DFT results

Compound; Space group; Case; Functional; Lowest Γ-point phonon frequency excluding acoustic modes (imaginary reported as negative) [1/cm]
PbNi₄Sc; #65; on the lattice of ScNi4Ga; hybrid DFT (HSE06); -81.34